DFT results

Compound  Symmetry  System  Method  net spin within the atom's Voronoi cell [electrons]
monoclinic HfO2  -  fluorine–vacancy defect pair (F_{O}–V_{O}), charge 0, spin 1/2, on the O site with 4 Hf at a mean 2.20 Å and the O site with 3 Hf at a mean 2.08 Å, about C1 symmetry, nucleus: Hf with 6 O at 2.04 to 2.25 Å, 3.29 Å from the atom with the most spin  PBEsol on HSE06 geometries  0.067
4H-SiC  P63mc  Mg on Si's site, 4H polytype, charge 0, spin 1, on the quasi-cubic site of Si, about Cs symmetry, nucleus: C with 3 Si at 1.85 to 1.86 Å and 1 Mg at 2.15 Å, with the most spin  r2SCAN on HSE06 geometries  0.459